According to r2SCAN ΔSCF on r2SCAN+rVV10 geometries, a Hf atom (in C6H19HfN4; bonded to 3 N, and to 2 O of the surface) of the adsorbed product of the step O-Hf(NEtMe)3* + N2H4 → O-Hf(NEtMe)2(NHNH2)* + HNEtMe (earlier: Hf(NEtMe)4 binds at O-H and loses NEtMe as HNEtMe) on (101) surface of α-cristobalite SiO2 with a single-silanol density of 4.9 nm⁻² (adsorption density 0.61 nm⁻²) (remark: its lab check passed, but had no case like this; its calibration, in a metal, may not carry over; the product may have lower forms; less sure for a transition metal in a compound) has a core-level Hf 4f7/2 binding energy (from the vacuum level of the adsorbate-free surface, calibrated to one measured line) of 21.16 eV.
At the PBEsol ΔSCF on r2SCAN+rVV10 geometries level, a surface Hf atom (bonded to 5 O and F; 3.2 Å below the surface's top heavy atom; one of 2 alike) of HfO2 (amorphous, 6.7 surface F per nm²) (remark: its lab check passed, but had no case like this; one small patch, and a learned potential made the glass; the surface is metastable, as it has a lower form; its calibration, in a metal, may not carry over; less sure for a transition metal in a compound) shows a core-level Hf 4f7/2 binding energy (from the vacuum level, calibrated to one measured line) of 22.16 eV.